According to GGA-PBEsol, Cd₃ZnSe₂S₂ (Pmm2, No. 25) has a ΔH_mix relative to Cd₃ZnSe₄ (Pmm2) and Cd₃ZnS₄ (Pmm2) of 8.254 meV per atom.